crystal, space group, functional, remark, magnetization M [Bohr magnetons per atom]
Mo₂AlSi₃, No. 99, r2SCAN, -, 0.00
Rh₂AlGe₂, No. 164, PBEsol, -, 0.00
NaIn(CO₃)₂, No. 13, HSE06, -, 0.00
PbReO₄Cl, No. 156, r2SCAN, -, 0.00
Na4BaBi2, R3m, r²SCAN+rVV10, -, 0.00
BaSrNH, No. 156, r²SCAN+rVV10, -, 0.00
Zn(HCO₂)(OH), No. 9, r2SCAN, -, 0.00
Ir2GaGe3, P-4m2, r2SCAN, -, 0.00
K₂AuNbO₄, No. 38, r²SCAN+rVV10, -, 0.00
HgP₂, No. 164, r²SCAN+D4, -, 0.00
erlichmanite (OsS₂), -, r2SCAN, -, 0.00
TaNbS, No. 129, optB86b-vdW, -, 0.00
ZrGe2F6, C2/m, r²SCAN+D4, -, 0.00
NaZr₂Se₃, No. 187, PBEsol, -, 0.00
Li2RhIr, P-6m2, r2SCAN, the magnetic order is undecided, 0.07
Cs2InSbCl6, Fm-3m, HSE06, -, 0.00